| Crystal | Symmetry | Functional | Result |
|---|---|---|---|
| CdGaSbTe | R3m | r2SCAN+rVV10 | rms displacement at 298 K (Cd, c) 0.137 Å; rms displacement at 298 K (Cd, perpendicular to c) 0.158 Å; rms displacement at 298 K (Ga, c) 0.129 Å; rms displacement at 298 K (Ga, perpendicular to c) 0.119 Å; rms displacement at 298 K (Sb, c) 0.120 Å; rms displacement at 298 K (Sb, perpendicular to c) 0.113 Å |
| InPSeS$_3$ | P1 | r2SCAN+rVV10 | rms displacement at 298 K (In, a) 0.113 Å; rms displacement at 298 K (In, b) 0.114 Å; rms displacement at 298 K (In, c) 0.121 Å; rms displacement at 298 K (P, a) 0.102 Å; rms displacement at 298 K (P, b) 0.105 Å; rms displacement at 298 K (P, c) 0.102 Å |
| BaVS$_3$ (barium vanadium sulfide) | Cc | r2SCAN | rms displacement at 298 K (Ba, a) 0.127 Å; rms displacement at 298 K (Ba, b) 0.127 Å; rms displacement at 298 K (Ba, c) 0.127 Å; rms displacement at 298 K (V, a) 0.098 Å; rms displacement at 298 K (V, b) 0.095 Å; rms displacement at 298 K (V, c) 0.087 Å |
| Cu$_2$CdSiTeS$_3$ | Cm | r2SCAN | rms displacement at 298 K (Cu, a) 0.130 Å; rms displacement at 298 K (Cu, b) 0.130 Å; rms displacement at 298 K (Cu, c) 0.130 Å; rms displacement at 298 K (Cd, a) 0.116 Å; rms displacement at 298 K (Cd, b) 0.125 Å; rms displacement at 298 K (Cd, c) 0.132 Å |
| ordered Ga$_{0.5}$Al$_{0.5}$Sb$_{0.5}$As$_{0.5}$ | R3m | r2SCAN+rVV10 | rms displacement at 298 K (Ga, c) 0.103 Å; rms displacement at 298 K (Ga, perpendicular to c) 0.103 Å; rms displacement at 298 K (Al, c) 0.104 Å; rms displacement at 298 K (Al, perpendicular to c) 0.110 Å; rms displacement at 298 K (Sb, c) 0.099 Å; rms displacement at 298 K (Sb, perpendicular to c) 0.104 Å |
| Na$_4$FePtO$_6$ | C2 | r2SCAN+U | rms displacement at 298 K (Na, a) 0.099 Å; rms displacement at 298 K (Na, b) 0.093 Å; rms displacement at 298 K (Na, c) 0.096 Å; rms displacement at 298 K (Fe, a) 0.069 Å; rms displacement at 298 K (Fe, b) 0.068 Å; rms displacement at 298 K (Fe, c) 0.074 Å |
| Cu4CoGe2S7 | C2 | r2SCAN | rms displacement at 298 K (Ge, a) 0.083 Å; rms displacement at 298 K (Ge, b) 0.084 Å; rms displacement at 298 K (Ge, c) 0.084 Å; rms displacement at 298 K (S, a) 0.087 Å; rms displacement at 298 K (S, b) 0.089 Å; rms displacement at 298 K (S, c) 0.090 Å |
| Ga$_2$GeO$_4$ | Ama2 | r2SCAN | rms displacement at 298 K (O, a) 0.121 Å; rms displacement at 298 K (O, b) 0.115 Å; rms displacement at 298 K (O, c) 0.091 Å |
| Ag2CdSiTe2Se2 | Fmm2 | r2SCAN+rVV10 | rms displacement at 298 K (Se, a) 0.125 Å; rms displacement at 298 K (Se, b) 0.162 Å; rms displacement at 298 K (Se, c) 0.138 Å |
| ZnGa$_2$Se$_3$S | P1 | r2SCAN | rms displacement at 298 K (Zn, a) 0.109 Å; rms displacement at 298 K (Zn, b) 0.108 Å; rms displacement at 298 K (Zn, c) 0.112 Å; rms displacement at 298 K (Ga, a) 0.100 Å; rms displacement at 298 K (Ga, b) 0.101 Å; rms displacement at 298 K (Ga, c) 0.097 Å |
| BaAg$_2$GeSe$_4$ | I222 | r2SCAN+rVV10 | rms displacement at 298 K (Ag, a) 0.144 Å; rms displacement at 298 K (Ag, b) 0.179 Å; rms displacement at 298 K (Ag, c) 0.202 Å; rms displacement at 298 K (Ba, a) 0.131 Å; rms displacement at 298 K (Ba, b) 0.119 Å; rms displacement at 298 K (Ba, c) 0.109 Å |
| Zn$_3$In$_2$Se$_6$ | R3 | r2SCAN+rVV10 | rms displacement at 298 K (Zn, c) 0.123 Å; rms displacement at 298 K (Zn, perpendicular to c) 0.119 Å; rms displacement at 298 K (In, c) 0.110 Å; rms displacement at 298 K (In, perpendicular to c) 0.114 Å; rms displacement at 298 K (Se, c) 0.107 Å; rms displacement at 298 K (Se, perpendicular to c) 0.107 Å |
| LiSbS$_2$ | C2/c | r2SCAN | rms displacement at 298 K (Li, a) 0.283 Å; rms displacement at 298 K (Li, b) 0.268 Å; rms displacement at 298 K (Li, c) 0.208 Å; rms displacement at 298 K (Sb, a) 0.117 Å; rms displacement at 298 K (Sb, b) 0.115 Å; rms displacement at 298 K (Sb, c) 0.136 Å |
| PtSi$_3$P$_2$ | P1 | r2SCAN | rms displacement at 298 K (Pt, a) 0.056 Å; rms displacement at 298 K (Pt, b) 0.056 Å; rms displacement at 298 K (Pt, c) 0.056 Å; rms displacement at 298 K (Si, a) 0.067 Å; rms displacement at 298 K (Si, b) 0.065 Å; rms displacement at 298 K (Si, c) 0.067 Å |
| Ni2FePdO6 | R3 | r2SCAN+U | rms displacement at 298 K (Ni, c) 0.064 Å; rms displacement at 298 K (Ni, perpendicular to c) 0.060 Å; rms displacement at 298 K (Fe, c) 0.069 Å; rms displacement at 298 K (Fe, perpendicular to c) 0.065 Å; rms displacement at 298 K (Pd, c) 0.054 Å; rms displacement at 298 K (Pd, perpendicular to c) 0.054 Å |
| CHN$_5$O$_3$ | Cc | r2SCAN+rVV10 | rms displacement at 298 K (N, a) 0.136 Å; rms displacement at 298 K (N, b) 0.137 Å; rms displacement at 298 K (N, c) 0.138 Å; rms displacement at 298 K (O, a) 0.147 Å; rms displacement at 298 K (O, b) 0.166 Å; rms displacement at 298 K (O, c) 0.171 Å |
| CaAl$_2$As$_2$O$_7$ | R32 | r2SCAN | rms displacement at 298 K (O, c) 0.113 Å; rms displacement at 298 K (O, perpendicular to c) 0.101 Å |
| Cu2MgSiSe3S | Cm | r2SCAN | rms displacement at 298 K (S, a) 0.095 Å; rms displacement at 298 K (S, b) 0.102 Å; rms displacement at 298 K (S, c) 0.089 Å |
| Ba2CaSi4B2O14 | I-42m | r2SCAN | rms displacement at 298 K (B, c) 0.072 Å; rms displacement at 298 K (B, perpendicular to c) 0.072 Å; rms displacement at 298 K (O, c) 0.095 Å; rms displacement at 298 K (O, perpendicular to c) 0.098 Å |
| Cu$_2$ZnGeTe$_3$S | Cm | r2SCAN+rVV10 | rms displacement at 298 K (Ge, a) 0.099 Å; rms displacement at 298 K (Ge, b) 0.096 Å; rms displacement at 298 K (Ge, c) 0.095 Å; rms displacement at 298 K (Te, a) 0.102 Å; rms displacement at 298 K (Te, b) 0.098 Å; rms displacement at 298 K (Te, c) 0.100 Å |
| TlV$_3$O$_6$(SeO$_3$)$_2$ | P6$_3$ | r2SCAN+rVV10 | rms displacement at 298 K (Tl, c) 0.241 Å; rms displacement at 298 K (Tl, perpendicular to c) 0.181 Å; rms displacement at 298 K (V, c) 0.097 Å; rms displacement at 298 K (V, perpendicular to c) 0.077 Å; rms displacement at 298 K (Se, c) 0.080 Å; rms displacement at 298 K (Se, perpendicular to c) 0.095 Å |
| β-digallium triselenide | - | r2SCAN | rms displacement at 298 K (Ga, a) 0.106 Å; rms displacement at 298 K (Ga, b) 0.107 Å; rms displacement at 298 K (Ga, c) 0.102 Å; rms displacement at 298 K (Se, a) 0.105 Å; rms displacement at 298 K (Se, b) 0.107 Å; rms displacement at 298 K (Se, c) 0.111 Å |
| BaTiTeO6 | P312 | r2SCAN | rms displacement at 298 K (O, c) 0.099 Å; rms displacement at 298 K (O, perpendicular to c) 0.093 Å |
| ordered Mg$_{0.4}$Cd$_{0.2}$Zn$_{0.4}$Se | Imm2 | r2SCAN+rVV10 | rms displacement at 298 K (Zn, a) 0.124 Å; rms displacement at 298 K (Zn, b) 0.120 Å; rms displacement at 298 K (Zn, c) 0.128 Å; rms displacement at 298 K (Se, a) 0.112 Å; rms displacement at 298 K (Se, b) 0.110 Å; rms displacement at 298 K (Se, c) 0.114 Å |